Cu [Fm-3m], adsorbed atomic H on the (100) surface, unreconstructed, with the step along [011], on the vicinal (9 -1 1) surface with terraces 11.4 Å wide, one H per 7.6 Å of step, with H at the step, bonded to 2 Cu of the terrace and 2 Cu of the step's foot by PBEsol -> height above the unrelaxed step edge -1.21 Å, offset from the unrelaxed step edge towards the lower terrace 2.65 Å, shortest H-Cu distance 1.80 Å
cubic nickel [Fm-3m], silver impurity atom on the (111) facet, Ag substituting for a surface-layer Ni atom at the foot of the close-packed B-type step (triangular microfacet) on unreconstructed vicinal (332), terrace width 11.3 Å, one Ag per 7.3 Å of step by PBEsol -> height above the unrelaxed step edge -1.80 Å, offset from the unrelaxed step edge towards the lower terrace 0.84 Å, shortest Ag-Ni distance 2.48 Å
hexagonal ruthenium metal [P6_3/mmc], copper impurity atom on the (0001) facet, close-packed A step with fourfold microfacet, stepped (01-19) without reconstruction (A and B steps alternate, average terrace width 10.5 Å), step-attached Cu_ad, 8.1 Å of step per adatom by PBEsol -> height above the unrelaxed step edge -0.13 Å, offset from the unrelaxed step edge towards the lower terrace 2.16 Å, shortest Cu-Ru distance 2.50 Å
cubic platinum [Fm-3m], atomic H adsorbate on the (111)-oriented surface, hcp-hollow adsorption of H at a close-packed step (type B, triangular microfacet), binding to 1 Pt in the edge row and 2 in the terrace, H–H spacing 8.3 Å along the step, unreconstructed vicinal (332) with 12.8 Å terraces by PBEsol -> height above the unrelaxed step edge 0.93 Å, offset from the unrelaxed step edge towards the lower terrace -1.72 Å, shortest H-Pt distance 1.84 Å
Ag [Fm-3m], adsorbed atomic Cl on the (111) surface, unreconstructed, with the A step (close-packed, with a square microfacet), on the vicinal (557) surface with terraces 14.1 Å wide, one Cl per 8.6 Å of step, with Cl at the step, in an hcp hollow, bonded to 2 Ag of the terrace and 1 Ag of the step's foot by PBEsol -> height above the unrelaxed step edge -0.30 Å, offset from the unrelaxed step edge towards the lower terrace 3.44 Å, shortest Cl-Ag distance 2.61 Å
cubic rhodium metal [Fm-3m], atomic O adsorbate on the (111)-oriented surface, non-reconstructed (332) vicinal, 12.3 Å terraces separated by close-packed type-B steps with triangular microfacets, O at the step in 1-fold coordination with edge Rh, O–O spacing 8.0 Å along the step by PBEsol -> height above the unrelaxed step edge 1.49 Å, offset from the unrelaxed step edge towards the lower terrace 0.85 Å, shortest O-Rh distance 1.72 Å